Computed values

Rb$_2$PdF$_3$Cl (space group Amm2), +2.25% [001]/[010] shear strain; hybrid DFT (HSE06); softest optical mode frequency at q = 0 (negative if unstable) 57.35 cm-1